We ran r²SCAN on the neutral V_Sc defect in Au2IrSc (#123) (32-site supercell) and found that its electronic density of states near the Fermi level (within about 0.4 eV) is 0.339 states/eV per atom. We ran r²SCAN on the Pt_Co defect (12-fold site) in B6Co21Sn2 (#225) (on 1 of 21 sublattice sites) and found that its electronic density of states near the Fermi level (within about 0.4 eV) is 0.880 states/eV per atom, its spin polarisation in the vicinity of the Fermi level is -51.33 %, its net spin magnetic moment per cell is 25.69 Bohr magnetons and its largest local spin magnetic moment μ_spin is 1.673 Bohr magnetons. We ran HSE06+D3(BJ) on the Ag_Ta defect (site 1 of 2) in 4Hc-Se2Ta (#186) (on 1 of 12 sublattice sites) and found that its electronic density of states near the Fermi level (within about 0.4 eV) is 0.529 states/eV per atom. We ran DFT-LDA on a (001)-oriented surface of CoGaGe (#129) (10.9 Å slab) and found that its net magnetic moment μ is 0.13 Bohr magnetons per atom. When a (100)-oriented surface of AlGa2LaPt (#44) (17.0 Å slab) is calculated with BEEF-vdW (remark: doubtful: it includes the strain energy of another functional's geometry), the surface energy is 1.19 J/m^2. When a (100)-oriented surface of ordered Cs0.5Rb0.5HCl2 (#97) (10.7 Å slab) is calculated with GGA-PBEsol, the surface energy is 0.11 J/m^2. We ran r²SCAN on the (100) surface of MoPt4 (I4/m) (15.5 Å film) and found that its electronic density of states near the Fermi level (within about 0.2 eV) is 0.750 states/eV per atom. We ran r²SCAN on the Cd_Zn defect in Au2MgYZn2 (#164) (on 1 of 12 sublattice sites) and found that its electronic density of states near the Fermi level (within about 0.4 eV) is 0.425 states/eV per atom. When the neutral V_Zr defect in BiZr (#198) (Zr-rich environment, 32 atoms per supercell) is calculated with HSE (remark: doubtful: it includes the strain energy of another functional's geometry), the ΔEf is 2.21 eV. We ran GGA-PBEsol on Cu2LaO4 (#88) and found that its electronic density of states near the Fermi level (within about 0.4 eV) is 0.397 states/eV per atom, its spin polarisation in the vicinity of the Fermi level is 10.06 % and its largest local spin magnetic moment μ_spin is 0.233 Bohr magnetons. When a (11-20)-oriented surface of ordered W0.5Mo0.5Ge (#187) (11.1 Å slab) is calculated with r²SCAN, the avg. NN distance rNN is 2.528 Å, the separation of the film's two opposite outermost atomic planes is 10.47 Å and the smallest interatomic separation is 2.404 Å. When a (100)-oriented surface of AsPt3Y (#107) (6.0 Å slab) is calculated with r²SCAN+SOC, the electronic density of states near the Fermi level (within about 0.2 eV) is 0.458 states/eV per atom.